Calculated properties

At the rev-vdW-DF2 with HSE06 band edges level, the C_{Al} defect in zincblende aluminum arsenide (Δμi = 0 for all elements, relative to the elemental phases) (remark: not checked against measurements) shows a formation energy with the Fermi level at midgap of 4.84 eV and a ground-state defect charge for EF − EV = Eg/2 of 1 e.
At the DD-r2SCAN level, a nearest-neighbor Hf_{In}–O_{i} pair in IGZO (InGaZnO4) (P2/m) (cation-ordered cell, minimum-energy defect configuration for every charge state) (remark: not checked against measurements) shows a relaxation volume (charge state -1, electron reservoir at the VBM) of 3.2 Å3, a charge-state -1 relaxation volume, Fermi level pinned to the conduction band edge of -0.5 Å3, a dE_f/dε_∥ ((001) biaxial strain, tension positive, charge state -1, EF = E_VBM) of -180 meV/% and a slope of defect formation energy vs. tensile strain, uniaxial stress along [100], charge -1, Fermi level at the valence band edge of -13 meV/%.
At the rev-vdW-DF2//r2SCAN+rVV10 level, SF6 on an initially clean (10-10) surface of GaN (non-dissociative adsorption, θ = 1.01 nm⁻²) (remark: not checked against measurements; at best metastable, as a reacted form is lower in r2SCAN+rVV10) shows an electronic adsorption energy ΔE_ads, exothermic negative of -0.22 eV.
At the r2SCAN level, an O atom (bonded to 2 Ga and 1 Zn; 3.36 Å from the defect) at interstitial H (charge -1; as H on metal; nearest metals Zn at 1.6 Å, Ga at 2.6 Å, Zn at 2.6 Å, Zn at 3.0 Å and Ga at 3.1 Å) in amorphous oxide of Ga and Zn in the atomic ratio 1:1 (remark: such values missed their lab check; a learned potential made the glass; usually not the lowest form at this charge) shows a NQCC C_Q for ¹⁷O of 6.19 MHz and an EFG asymmetry parameter η of 0.51.
At the r2SCAN + T-matrix and Boltzmann transport level, Sr on C's site in 3C-SiC (F-43m) (charge +4, no free-carrier scattering, 1e20 defects/cm³) (remark: this method missed its lab check on dopants that give free carriers; the defect's scattering is probably a little low; rough, as an atom is too loosely held to be harmonic) shows a 200 K lattice thermal conductivity of 197 W m⁻¹ K⁻¹, a 400 K lattice thermal conductivity of 134 W m⁻¹ K⁻¹ and a 600 K lattice thermal conductivity of 102 W m⁻¹ K⁻¹.
According to r2SCAN+rVV10, a shorted capacitor of wurtzite GaN (0001) between N-ended HfN(111) electrodes (8 cation planes thick, rock-salt HfN strained to fit the film, abrupt single-domain model, planes counted from the interface that the polarization points away from) (remark: not checked against measurements; an electrode reconstructed) has a plane-resolved DOS at E = EF in cation plane no. 7 of 0.0023 per eV per cation and a plane-resolved DOS at E = EF in cation plane no. 8 of 0.019 per eV per cation.
At the r2SCAN-D4//ωB97X-D3(BJ) level, the gas-phase reaction MoO2Br2 + SiH3NHSiH3 → MoO(N(SiH3)2)(OH)Br2 (second reactant: a molecular model of an imide bridge; surface modeled: silicon nitride) (remark: not checked against measurements) shows an enthalpic barrier at 298 K from infinitely separated reactants along the singlet reaction path of 85.1 kJ mol⁻¹.
At the r2SCAN+rVV10 level, a single Zr adatom on bare TiN(100) (remark: this method missed its lab check on barriers; the program warned about an electronic state) shows an adatom migration barrier for hopping in the most favourable direction of 0.273 eV.
At the r2SCAN+rVV10 level, COS on α-cristobalite SiO2(101) with 2.4 trimethylsiloxy and 2.4 OH groups per nm² (non-dissociative adsorption, θ = 0.61 nm⁻²) (remark: not checked against measurements; one of several forms of this termination; at best metastable, as a reacted form is lower in r2SCAN+rVV10) shows an electronic adsorption energy ΔE_ads, exothermic negative of -0.34 eV.
According to PBEsol, Sr2Rh5B4 (Fmmm) (relaxed using the r2SCAN functional, a the shortest axis and c the longest) has a Sharvin conductance per unit area through the (111) plane of 0.402 ×10¹⁵ S/m².
According to r2SCAN molecular dynamics, one impact of a neutral 8 eV He atom on uncovered W(100) substrate (incident along the normal, on a line that passes 0.70 Å from W at the top and 1.57 Å from W 1.5 Å below the top, slab at 0 K) (remark: one trajectory, not a mean) has an end-of-run kinetic energy of the non-escaping atoms at t = 114 fs of 0.12 eV, a potential energy change at the end of the simulation (114 fs) of 0.23 eV and an energy extracted by the damping forces emulating the rest of the solid over the whole 114 fs run of 0.01 eV.
According to HSE06, the S_{O} defect in bixbyite indium oxide (charge +3, spin 1/2, about C1 symmetry, nucleus: In with 4 O at 2.04 to 2.11 Å and 1 S at 2.51 Å, 2.51 Å from the atom with the most spin) (remark: this charge is never the stable one) has an indium-115 quadrupole coupling constant eQV_zz/h of 499 MHz, an EFG asymmetry parameter η of 0.24, a Voronoi spin population of the atom of 0.021 electrons, a local s-channel spin population (PAW-sphere projection) of -0.004 electrons, an integrated p spin density inside the atomic PAW sphere of 0.004 electrons and an atomic d spin population ρd (PAW sphere) of 0.011 electrons.
At the r2SCAN+rVV10 level, Al impurity replacing Hf at the 180° DW on (110) in the polar o-phase (Pca2_1) of HfO2 (with the tetragonal pattern reversed and the polar layers in register, charge -1, defect at (0, 0, 0) of the non-polar parent's cell, one defect per 73 Å² of wall, wall moving with oxygen crossing the cation plane) (remark: not checked against measurements; depends on the cell's width) shows an Eb of the pristine domain wall (same wall area) of 0.264 eV.
According to DLPNO-CCSD(T)/CBS//B3LYP-D4 plus ωB97M-V/SMD solvation, the aqueous cleavage of the Si-N bond of Si(OH)3-NHCH3 (a cluster model of SiCN) by F⁻ (3 further explicit waters, etchant at 1 mol/L, associative path) (remark: this method missed its lab check; the change with temperature is unreliable; ωB97M-V's Si-N barriers are far below those from measured etch rates) has a log10 of the reaction rate per bond in 1/s from the Eyring equation at 80 °C with 1 M etchant of 4.8.
At the ωB97X-D3(BJ) level, gaseous OsS2⁺ (doublet, cation of: osmium disulfide) shows an ω_1 (harmonic, 3 modes in ascending order) of 207 cm⁻¹, an ω_2 (harmonic, 3 modes in ascending order) of 588 cm⁻¹ and an ω_3 (harmonic, 3 modes in ascending order) of 637 cm⁻¹.
At the LC-ωPBE-D3(BJ)/SMD//B3LYP-D4 level, Ge–Ge bond rupture on OH⁻ attack in aqueous medium (germanium represented by the cluster Ge(GeH3)F2–GeH3) (1 M etchant, 3 more waters treated explicitly, associative channel) (remark: this method missed its lab check; the change with temperature is unreliable; ωB97M-V's barriers for Ge and SiGe are far above those from measured etch rates) shows a log10 of the reaction rate per bond in 1/s from the Eyring equation at 80 °C with 1 M etchant of -3.8.